Ag_Ta substitutional defect in amorphous TaB2, mean over sites
functional: r2SCAN
remark: not checked against measurements; a learned potential made the glass
substitutional formation energy referenced to bulk Ag and bulk Ta: 3.33 eV